Relaxed structures from a DFT study of these cases:
- solid Cr(C13H16)(CO)3 (C13H16 has SMILES C1=CC(Cc2ccccc2)CCC1); molecular crystal
- gaseous Cr(C13H16)(CO)3 (C13H16 has SMILES C1=CC(Cc2ccccc2)CCC1)

They can include metastable forms, forms that only their symmetry keeps from distorting, and reference structures, such as a clean host or a free molecule. Many lattices were held, and may come from another functional.

The crystal (Cr(C13H16)(CO)3), relaxed in rev-vdW-DF2 with the lattice free:
{"group": "P2_1/c", "cell": {"a": 5.973, "b": 11.673, "c": 20.205, "beta": 104.58}, "sites": [["C", "4e", 0.0061, 0.6747, 0.6148], ["C", "4e", 0.0176, 0.0566, 0.8582], ["C", "4e", 0.0214, 0.5218, 0.8178], ["C", "4e", 0.0341, 0.2009, 0.4913], ["C", "4e", 0.0596, 0.6707, 0.3104], ["C", "4e", 0.0677, 0.1785, 0.9646], ["C", "4e", 0.1241, 0.1426, 0.1594], ["C", "4e", 0.1441, 0.0306, 0.1358], ["C", "4e", 0.1999, 0.0275, 0.8283], ["C", "4e", 0.2202, 0.5858, 0.3041], ["C", "4e", 0.2426, 0.1232, 0.4939], ["C", "4e", 0.3113, 0.1358, 0.9924], ["C", "4e", 0.3437, 0.1097, 0.3042], ["C", "4e", 0.3438, 0.5922, 0.7621], ["C", "4e", 0.4618, 0.1737, 0.5412], ["C", "4e", 0.4862, 0.201, 0.0274], ["Cr", "4e", 0.1313, 0.022, 0.245], ["H", "4e", 0.0091, 0.2081, 0.5434], ["H", "4e", 0.0502, 0.6188, 0.5177], ["H", "4e", 0.0705, 0.7434, 0.7901], ["H", "4e", 0.0997, 0.2357, 0.8645], ["H", "4e", 0.1255, 0.6626, 0.0409], ["H", "4e", 0.1878, 0.7031, 0.6314], ["H", "4e", 0.2091, 0.037, 0.5116], ["H", "4e", 0.2527, 0.2074, 0.1564], ["H", "4e", 0.2698, 0.1132, 0.4422], ["H", "4e", 0.2883, 0.0092, 0.1138], ["H", "4e", 0.3206, 0.0941, 0.8214], ["H", "4e", 0.3427, 0.6622, 0.4529], ["H", "4e", 0.3429, 0.0453, 0.9832], ["H", "4e", 0.3571, 0.6058, 0.2789], ["H", "4e", 0.3833, 0.6271, 0.9645], ["H", "4e", 0.4585, 0.1615, 0.5953], ["O", "4e", 0.0523, 0.0495, 0.636], ["O", "4e", 0.4816, 0.1635, 0.3438], ["O", "4e", 0.4828, 0.6661, 0.7719]]}

A free molecule (16 C, 1 Cr, 16 H and 3 O atoms), relaxed in rev-vdW-DF2:
36
pbc="F F F"
H -0.568 1.53 3.877
H -0.553 -0.36 2.386
H -2.582 3.079 3.149
H -0.989 3.767 2.87
H -2.633 3.93 0.872
H -1.042 3.257 0.501
H -2.928 1.884 -0.509
H -3.551 1.593 1.125
H -1.191 0.492 -1.403
H -0.034 1.421 -0.426
H -2.302 -0.355 0.628
H 2.538 -3.896 -0.091
H 0.276 -4.048 -1.178
H 3.341 -1.692 0.781
H -1.172 -2.024 -1.35
H 1.882 0.339 0.617
O 4.388 -0.145 -2.199
O 2.515 -3.497 -3.872
O 0.547 0.232 -3.862
C 3.361 -0.68 -2.03
C 2.218 -2.721 -3.047
C 1.027 -0.456 -3.045
C -1.037 1.624 2.892
C -1.039 0.568 2.068
C -1.658 2.949 2.552
C -1.976 3.066 1.059
C -2.628 1.779 0.547
C -0.651 0.508 -0.441
C -1.694 0.567 0.709
C 1.889 -3.022 -0.129
C 0.609 -3.105 -0.745
C 2.339 -1.78 0.36
C -0.209 -1.962 -0.84
C 1.513 -0.625 0.264
C 0.239 -0.698 -0.345
Cr 1.757 -1.518 -1.745

A free molecule (16 C, 1 Cr, 16 H and 3 O atoms), relaxed in rev-vdW-DF2:
36
pbc="F F F"
H 2.291 -2.773 2.115
H 0.131 -1.784 1.721
H 3.801 -0.925 3.248
H 4.287 -1.37 1.618
H 4.146 1.179 2.078
H 3.292 0.61 0.64
H 1.882 2.203 2.031
H 1.991 1.067 3.389
H 0.173 1.901 0.351
H 1.253 0.675 -0.345
H -0.108 0.585 2.4
H -3.925 -1.823 -1.702
H -4.244 0.232 -0.308
H -1.597 -2.628 -2.203
H -2.262 1.446 0.624
H 0.379 -1.416 -1.277
O -2.3 -0.565 -4.979
O -3.671 2.692 -2.739
O 0.446 1.981 -3.068
C -2.141 -0.209 -3.875
C -2.976 1.777 -2.512
C -0.472 1.342 -2.72
C 2.209 -1.684 2.039
C 1.005 -1.133 1.83
C 3.474 -0.888 2.189
C 3.294 0.565 1.743
C 1.981 1.134 2.286
C 0.389 0.819 0.324
C 0.764 0.354 1.757
C -3.065 -1.317 -1.266
C -3.241 -0.159 -0.482
C -1.746 -1.768 -1.549
C -2.115 0.531 0.048
C -0.63 -1.084 -1.029
C -0.801 0.089 -0.232
Cr -1.895 0.344 -2.146
